Simulation summary

CCSD(T)//ωB97X-D3(BJ) run on gas-phase dissociative electron attachment e⁻ + SnMe3(OMe) → SnMe2(OMe) + CH3⁻ (remark: not checked against measurements) finished: thermochemical threshold energy at 0 K = 2.92 eV
CCSD(T)//ωB97X-D3(BJ) run on gas-phase dissociative electron attachment e⁻ + TeH(NHtBu) → Te(NHtBu)⁻ + H (remark: not checked against measurements) finished: thermochemical threshold energy at 0 K = 0.93 eV
ωB97M-V//ωB97X-D3(BJ) run on gas-phase dissociative ionization e⁻ + CrO2(NEtMe)2 → CrO2(NEtMe)⁺ (rearranged) + NEtMe + 2 e⁻ (remark: not checked against measurements; the double hybrid and the other functionals disagree; a ground state's spin is unsure; spin-contaminated) finished: thermochemical threshold energy at 0 K = 10.71 eV
B2GP-PLYP-D3(BJ)//ωB97X-D3(BJ) run on the gas-phase dissociative ionization e⁻ + Ru(CO)(tBu-dad) → Ru(tBu-dad) + CO⁺ + 2 e⁻, tBu-dad: 1,4-di-tert-butyl-1,4-diazabutadiene (remark: not checked against measurements; a ground state's spin is unsure) finished: thermochemical threshold energy at 0 K = 16.88 eV
r2SCAN-D4//ωB97X-D3(BJ) run on the gas-phase dissociative ionization e⁻ + Se(NHMe)(NEtMe) → Se(NHMe) + NEtMe⁺ (rearranged) + 2 e⁻ (remark: not checked against measurements) finished: thermochemical threshold energy at 0 K = 6.96 eV
CCSD(T)//ωB97X-D3(BJ) run on gas-phase dissociative electron attachment e⁻ + TiCp(OH)2 → Ti(OH)2 + Cp⁻ (remark: not checked against measurements) finished: thermochemical threshold energy at 0 K = 2.42 eV
CCSD(T)//ωB97X-D3(BJ) run on gas-phase dissociative ionization e⁻ + GeCl2(OMe2) → GeCl(OMe2) + Cl⁺ + 2 e⁻ (remark: not checked against measurements) finished: thermochemical threshold energy at 0 K = 17.01 eV
CCSD(T)//ωB97X-D3(BJ) run on gas-phase dissociative ionization e⁻ + TaCl3(OEt) → TaCl3 + OEt⁺ (rearranged) + 2 e⁻ (remark: not checked against measurements; a ground state's spin is unsure) finished: thermochemical threshold energy at 0 K = 10.87 eV